Computed values

Crystal; Space group; Functional; Mean atomic volume [A^3/atom]
Sb2GaP2As; I4mm; MACE-MPA-0 (machine-learned potential); 22.4